Formula  System  Theory  Remark  Result
Al2O3 (amorphous)  one Ar atom, one cell's bottleneck, 6 Al/6 O ring, center 1.42 Å from nearest undisplaced glass atom, min. contact Ar–Al 2.45 Å  r2SCAN+rVV10  not checked against measurements; a learned potential made the glass; bonds of the glass change; counted from a lower form of the glass  diffusion barrier (highest point on the lowest-barrier path through the glass, relative to the lowest-energy site) 3.19 eV
organosilicate glass (SiCOH) with one methyl group to three Si (modelled as Si30C10O55H30)  one NO molecule, at one cell's bottleneck, centred 1.45 Å from the nearest atom of the undisturbed glass, closest contact N to H 2.37 Å  rev-vdW-DF2 on r2SCAN+rVV10 geometries  not checked against measurements; the glass is a bond-switching model; the search can miss sites where the gas takes an electron or reacts; a lower site may be missing  diffusion barrier (highest point on the lowest-barrier path through the glass, relative to the lowest-energy site) 0.80 eV
a-SiN:H ([H] = 20 at.%, cell composition Si44N62H26)  one Xe atom  r2SCAN+rVV10  not checked against measurements; the glass is a bond-switching model; in some cells counted from a lower form of the glass  median diffusion activation energy ED (5 cells, maximum along the most favourable pathway through the glass, measured from the most stable site) 4.58 eV; diffusion barrier height ΔE‡ + ΔZPE (highest point of the easiest path through the glass minus the lowest site, median of 5 cells) 4.59 eV
a-BN with sp² hybridization  one Ar atom, single-cell bottleneck in a ring containing 9 boron and 9 nitrogen atoms, center-to-nearest-atom distance 2.13 Å in the pristine glass, closest approach 2.53 Å between Ar and N  PBE0-D3(BJ) on r2SCAN+rVV10 geometries  not checked against measurements; the glass is a bond-switching model; bonds of the glass change; counted from a lower form of the glass  diffusion barrier (highest point on the lowest-barrier path through the glass, relative to the lowest-energy site) 1.63 eV
Si46N32C26H28 model of a-SiCN:H at 21 at% H  one Ne atom, site: bottleneck of one cell, ring atoms: 6 Si, 3 C, 3 N, center to nearest atom of undisturbed glass: 0.69 Å, closest contact: Ne–H 2.15 Å  r2SCAN+rVV10  not checked against measurements; the glass is a bond-switching model; bonds of the glass change; counted from a lower form of the glass  diffusion barrier (highest point on the lowest-barrier path through the glass, relative to the lowest-energy site) 1.87 eV
low-k organosilicate glass (SiCOH) with a 2:3 CH3:Si ratio (Si27C18O45H54 supercell)  one NO molecule  rev-vdW-DF2 on r2SCAN+rVV10 geometries  not checked against measurements; the glass is a bond-switching model; the search can miss sites where the gas takes an electron or reacts; in some cells one of the path's saddles is unconfirmed, so the barrier may be too low, or the top is approximate, as no saddle converged, or what the saddle joins is unconfirmed, or a structure isn't fully relaxed  median diffusion activation energy ED (5 cells, maximum along the most favourable pathway through the glass, measured from the most stable site) 0.43 eV
amorphous AlN  one Ar atom, at one cell's bottleneck, in a ring of 6 Al and 6 N atoms, centred 1.91 Å from the nearest atom of the undisturbed glass, closest contact Ar to Al 2.25 Å  PBE0-D3(BJ) on r2SCAN+rVV10 geometries  not checked against measurements; a learned potential made the glass; bonds of the glass change; a lower path may be missing; counted from a lower form of the glass  diffusion barrier (highest point on the lowest-barrier path through the glass, relative to the lowest-energy site) 4.31 eV
Al2SiO5 (amorphous)  one N2 molecule, single-cell bottleneck in a ring containing 3 aluminum, 3 silicon and 6 oxygen atoms, center-to-nearest-atom distance 1.95 Å in the pristine glass, closest approach 2.25 Å between N and O  r2SCAN on r2SCAN+rVV10 geometries  not checked against measurements; a learned potential made the glass; bonds of the glass change; counted from a lower form of the glass; the top is approximate, as no saddle converged  diffusion barrier (highest point on the lowest-barrier path through the glass, relative to the lowest-energy site) 2.37 eV
InGaZnO4 (amorphous)  one H2 molecule, in the ring of 2 Ga, 1 In, 2 Zn and 5 O atoms forming one cell's bottleneck, centered 1.55 Å from the closest atom of the undeformed glass, with a closest contact of 1.86 Å between H and O  r2SCAN+rVV10  not checked against measurements; a learned potential made the glass; bonds of the glass change; for the intact gas, which may also react with the glass; the energy may include a settling of the glass  diffusion barrier (highest point on the lowest-barrier path through the glass, relative to the lowest-energy site) 1.43 eV
Si2N2O (amorphous)  one Ar atom  r2SCAN+rVV10  not checked against measurements; a learned potential made the glass; in some cells counted from a lower form of the glass  median diffusion activation energy ED (5 cells, maximum along the most favourable pathway through the glass, measured from the most stable site) 4.34 eV; diffusion barrier height ΔE‡ + ΔZPE (highest point of the easiest path through the glass minus the lowest site, median of 5 cells) 4.35 eV